- gallium(III) arsenide (space group F-43m), N_As at the Ga-core Lomer edge dislocation, Burgers vector 1/2⟨110⟩, line along ⟨110⟩, glide plane (001), core structure: 5/7 ring, one defect per 16.0 Å of line: r²SCAN (remark: this method missed its lab check in Si; the crystal between the cell's cores is strongly sheared) E<sub>b</sub> to the dislocation (E<sub>b</sub> > 0 attractive), E<sub>F</sub> − E<sub>VBM</sub> = 0.24 eV 1.12 eV, E<sub>b</sub> to the dislocation (E<sub>b</sub> > 0 attractive), E<sub>F</sub> − E<sub>VBM</sub> = 0.37 eV 1.12 eV
- SiC (space group P63mc), P on Si's site at the C core of the basal 90° Shockley partial, 4H polytype, Burgers vector 1/3⟨1-100⟩, line along ⟨11-20⟩, glide plane (0001), core structure: glide set, with the single-period reconstruction, one defect per 12.3 Å of line: r²SCAN (remark: this method missed its lab check in Si; the clean core has a lower form, which was corrected for) E<sub>b</sub> to the dislocation (E<sub>b</sub> > 0 attractive), E<sub>F</sub> − E<sub>VBM</sub> = 0.51 eV 0.30 eV, E<sub>b</sub> to the dislocation (E<sub>b</sub> > 0 attractive), E<sub>F</sub> − E<sub>VBM</sub> = 2.07 eV 0.70 eV
- silicon (space group Fd-3m), Re_Si at the perfect screw dislocation, Burgers vector 1/2⟨110⟩, line along ⟨110⟩, core structure: glide set, reconstructed with a double period, one defect per 15.4 Å of line: dielectric-dependent r²SCAN hybrid on r²SCAN geometries (remark: the same calculation in r2SCAN missed its lab check) defect–dislocation binding energy for q = -1, positive for attraction 0.91 eV
- Ge (space group Fd-3m), interstitial Co at the perfect screw dislocation, Burgers vector 1/2⟨110⟩, line along ⟨110⟩, core structure: glide set, reconstructed with a double period, one defect per 16.1 Å of line: r²SCAN (remark: this method missed its lab check in Si) E<sub>b</sub> to the dislocation (E<sub>b</sub> > 0 attractive), E<sub>F</sub> − E<sub>VBM</sub> = 0.05 eV 0.72 eV, E<sub>b</sub> to the dislocation (E<sub>b</sub> > 0 attractive), E<sub>F</sub> − E<sub>VBM</sub> = 0.15 eV 0.82 eV